Calculated properties

compound, symmetry, method, remark, excess enthalpy over a mechanical mixture of P6322 Zr₃O and P6322 Hf₃O [meV/atom]
Hf₅ZrO₂, C2, BLYP, doubtful: it includes the strain energy of another functional's geometry, 1.564